| Formula | Symmetry | Case | Theory | Cleavage energy [J m⁻²] |
|---|---|---|---|---|
| MgSc$_{2}$Br$_{6}$ | #12 | ultrathin sheet, thickness 1 layer | rVV10 | 0.27 |
| ScSbS$_{3}$ | #11 | ultrathin sheet, thickness 1 layer | PET-OMat-S+D3(BJ) (machine-learned potential) | 0.32 |
| GeAs$_{2}$ | #55 | ultrathin sheet, thickness 1 layer | rVV10 | 0.45 |
| Hf2S3Te | C2/m | sheet, 4 layers | r2SCAN+D3(BJ) | 0.35 |
| InSe$_{2}$ | #12 | ultrathin sheet, 3 monolayers | r2SCAN+D3(BJ) | 0.31 |
| GaSeF | #58 | ultrathin sheet, 2 monolayers | HSE06+D3 | 0.29 |
| orthorhombic Sb2Se3 | Pnma | sheet, 1 layer | PET-MAD-S 1.6+D3(BJ) (machine-learned potential) | 0.44 |
| Cu$_{2}$CrSe$_{4}$ | #111 | ultrathin sheet, 2 monolayers | r2SCAN+rVV10 | 0.35 |
| Sb4S2SeTe3 | Cm | sheet, 3 layers | rVV10 | 0.54 |
| HfTi$_{2}$Te$_{6}$ | #162 | ultrathin sheet, 2 monolayers | rVV10 | 0.48 |
| TiV$_{2}$Se$_{6}$ | #12 | ultrathin sheet, thickness 1 layer | rVV10 | 0.42 |
| Ti$_{2}$VSn$_{2}$S$_{10}$ | #12 | ultrathin sheet, 2 monolayers | rVV10 | 0.41 |
| NbWSSe$_{3}$ | #31 | ultrathin sheet, 3 monolayers | r2SCAN+D3(BJ) | 0.51 |
| Sb$_{6}$S$_{3}$Se$_{2}$Te$_{4}$ | #8 | ultrathin sheet, 2 monolayers | r2SCAN+D3(BJ) | 0.29 |
| SnTe$_{2}$ | #166 | ultrathin sheet, 2 monolayers | SCAN+rVV10 | 0.37 |
| PbMnBr$_{4}$ | #10 | ultrathin sheet, 3 monolayers | SevenNet-0+D3(BJ) (machine-learned potential) | 0.20 |